a 6-layer stack of WS2 in AbA BcB AbA BcB CaC BcB stacking (stacking notation starts at the bottom, capitals mark anions) was studied in DFT-LDA (remark: not checked against measurements), where its lattice constant (fixed at the lone layer's) equals 3.131 Å, its electrostatic potential step (vacuum above minus below) equals -78.6 mV and its out-of-plane 2D polarization (positive upward) equals -0.696 pC/m.

Within r2SCAN+rVV10, an antiparallel bilayer of CdCl2 sliding from AbC AcB to AbC BaC stacking (sites lettered from the bottom, anions in capitals) is found to have a lattice constant (fixed at the lone layer's) of 3.812 Å.

Within DFT-LDA, an antiparallel bilayer of GaSe-type AlSe on ZrS2 sliding from AbC AccA to AbC BaaB stacking (stacking listed bottom to top, anions in uppercase, layers strained to a common in-plane lattice constant) (remark: not checked against measurements) is found to have a lattice constant of 3.651 Å, a change in the electrostatic potential step (vacuum above minus below) of -87.7 mV, a switchable 2D polarization (half the magnitude of the change in the vertical dipole per area) of 0.388 pC/m, a sliding barrier (out of AbC AccA stacking) of 24.84 meV per unit cell, a sliding barrier per area (out of AbC AccA stacking) of 2.151 meV/Å² and a sliding barrier (out of AbC BaaB stacking) of 2.99 meV per unit cell.

a bilayer of GaSe-type Ga2SSe (Se-Ga-Ga-S from the bottom) on GaSe sliding from AbbA BccB to AbbA CaaC stacking (stacking listed bottom to top, anions in uppercase, layers strained to a common in-plane lattice constant) was studied in DFT-LDA (remark: not checked against measurements), where its lattice constant equals 3.662 Å, its change in the electrostatic potential step (vacuum above minus below) equals 60.6 mV, its switchable 2D polarization (half the magnitude of the change in the vertical dipole per area) equals 0.268 pC/m, its sliding barrier (out of AbbA CaaC stacking) equals 13.82 meV per unit cell, its sliding barrier per area (out of AbbA CaaC stacking) equals 1.190 meV/Å² and its sliding barrier (out of AbbA BccB stacking) equals 13.32 meV per unit cell.

Within r2SCAN meta-GGA, In2Te3 (monolayer, structure type α-In2Se3) (polar starting point (bottom metal in tetrahedra, top metal in octahedra), relaxed) (remark: not checked against measurements) is found to have a lattice constant of 4.356 Å, a thickness between its outer atomic planes of 7.33 Å, a height of the middle anion above the metals' mean of 0.462 Å, an out-of-plane 2D polarization (positive upward) of -8.75 pC/m and an electrostatic potential step (vacuum above minus below) of -0.988 V.

Within DFT-LDA, a bilayer of SnSSe (S-Sn-Se from the bottom) on GaSe sliding from AbbA BcA to AbbA CaB stacking (stacking listed bottom to top, anions in uppercase, layers strained to a common in-plane lattice constant) (remark: not checked against measurements) is found to have a lattice constant of 3.702 Å, a change in the electrostatic potential step (vacuum above minus below) of 125.8 mV, a switchable 2D polarization (half the magnitude of the change in the vertical dipole per area) of 0.557 pC/m, a sliding barrier (out of AbbA BcA stacking) of 25.12 meV per unit cell, a sliding barrier per area (out of AbbA BcA stacking) of 2.117 meV/Å² and a sliding barrier (out of AbbA CaB stacking) of 11.97 meV per unit cell.

Within rev-vdW-DF2, a parallel bilayer of Bi2Se3 sliding from AbCaB CaBcA to AbCaB AbCaB stacking (stacking notation starts at the bottom, capitals mark anions) (remark: not checked against measurements) is found to have a lattice constant (fixed at the lone layer's) of 4.141 Å.

Within DFT-LDA, a bilayer of HfSSe (S-Hf-Se from the bottom) on GaSe sliding from AbbA BcA to AbbA CaB stacking (stacking listed bottom to top, anions in uppercase, layers strained to a common in-plane lattice constant) (remark: not checked against measurements) is found to have a lattice constant of 3.663 Å, a change in the electrostatic potential step (vacuum above minus below) of 63.4 mV, a switchable 2D polarization (half the magnitude of the change in the vertical dipole per area) of 0.281 pC/m, a sliding barrier (out of AbbA BcA stacking) of 23.82 meV per unit cell, a sliding barrier per area (out of AbbA BcA stacking) of 2.050 meV/Å² and a sliding barrier (out of AbbA CaB stacking) of 3.58 meV per unit cell.

Within rev-vdW-DF2, a bilayer of GaSe-type GaInS2 (S-In-Ga-S from the bottom) on PtSe2 sliding from AbC AccA to AbC BaaB stacking (sites lettered from the bottom, anions in capitals, strained to a common lattice) (remark: not checked against measurements) is found to have a lattice constant of 3.723 Å, a change in the electrostatic potential step (vacuum above minus below) of -79.6 mV and a switchable 2D polarization (half the magnitude of the change in the vertical dipole per area) of 0.352 pC/m.

a bilayer of WSiGeN4 (N-Ge-N-W-N-Si-N from the bottom) on WSi2N4 sliding from AbBcBbA BaAcAaB to AbBcBbA CbBaBbC stacking (stacking listed bottom to top, anions in uppercase, layers strained to a common in-plane lattice constant) was studied in DFT-LDA (remark: not checked against measurements), where its lattice constant equals 2.908 Å, its change in the electrostatic potential step (vacuum above minus below) equals -101.4 mV, its switchable 2D polarization (half the magnitude of the change in the vertical dipole per area) equals 0.449 pC/m, its sliding barrier (out of AbBcBbA BaAcAaB stacking) equals 40.03 meV per unit cell, its sliding barrier per area (out of AbBcBbA BaAcAaB stacking) equals 5.467 meV/Å² and its sliding barrier (out of AbBcBbA CbBaBbC stacking) equals 0.34 meV per unit cell.

Within rev-vdW-DF2, 5-layer MoSe2 with AbA BcB AbA CaC AbA stacking (stacking notation starts at the bottom, capitals mark anions) (remark: not checked against measurements) is found to have a lattice constant (fixed at the lone layer's) of 3.294 Å, an electrostatic potential step (vacuum above minus below) of 0.1 mV and an out-of-plane 2D polarization (positive upward) of 0.001 pC/m.

Within DFT-LDA, a bilayer of H-MoSeTe (Te-Mo-Se from the bottom) on H-MoSeTe (Se-Mo-Te from the bottom) sliding from AbA BcB to AbA CaC stacking (stacking notation starts at the bottom, capitals mark anions) (remark: not checked against measurements) is found to have a lattice constant (fixed at the lone layer's) of 3.355 Å, a change in the electrostatic potential step (vacuum above minus below) of 75.7 mV, a switchable 2D polarization (half the magnitude of the change in the vertical dipole per area) of 0.335 pC/m, a sliding barrier of 19.59 meV per unit cell, a sliding barrier per area of 2.010 meV/Å² and a peak interlayer shear stress of 530 MPa.

a SnSSe (S-Sn-Se from the bottom) on PtSe2 bilayer sliding from AbC AbC to AbC BcA stacking (stacking listed bottom to top, anions in uppercase, layers strained to a common in-plane lattice constant) was studied in r2SCAN+rVV10 (remark: not checked against measurements), where its lattice constant equals 3.711 Å, its biaxial strain of the PtSe2 layer equals 0.63 %, its biaxial strain of the SnSSe (S-Sn-Se from the bottom) layer equals -0.69 %, its magnitude of the electrostatic potential step across a lone SnSSe layer on this lattice equals 0.303 V, its change in the electrostatic potential step (vacuum above minus below) equals -66.2 mV and its switchable 2D polarization (half the magnitude of the change in the vertical dipole per area) equals 0.293 pC/m.

Within DFT-LDA, parallel bilayer MoSi2N4, AbBcBbA BcCaCcB → AbBcBbA CaAbAaC sliding (biaxial strain of -4%, stacking sequence read from the bottom up, capital letters denote anions) (remark: not checked against measurements) is found to have a lattice constant (fixed at the lone layer's with this strain) of 2.763 Å, a change in the electrostatic potential step (vacuum above minus below) of -159.9 mV, a switchable 2D polarization (half the magnitude of the change in the vertical dipole per area) of 0.708 pC/m, a sliding barrier of 6.50 meV per unit cell, a sliding barrier per area of 0.982 meV/Å² and a peak interlayer shear stress of 310 MPa.

Within rev-vdW-DF2, an Te/Te-interfaced GaSe-type Ga2SeTe bilayer, atomic planes Se-Ga-Ga-Te-Te-Ga-Ga-Se from the bottom, sliding AbbA BccB to AbbA CaaC (stacking notation starts at the bottom, capitals mark anions) (remark: not checked against measurements) is found to have a lattice constant (fixed at the lone layer's) of 3.945 Å, a change in the electrostatic potential step (vacuum above minus below) of 74.9 mV, a switchable 2D polarization (half the magnitude of the change in the vertical dipole per area) of 0.332 pC/m, a 2D elastic constant C11 of one layer of 63.9 N/m and a 2D elastic constant C12 of one layer of 13.8 N/m.

6L MoS2 (AbA/BcB/CaC/AbA/CaC/BcB) (stacking notation starts at the bottom, capitals mark anions) was studied in DFT-LDA (remark: not checked against measurements), where its lattice constant (fixed at the lone layer's) equals 3.120 Å, its electrostatic potential step (vacuum above minus below) equals -82.5 mV and its out-of-plane 2D polarization (positive upward) equals -0.730 pC/m.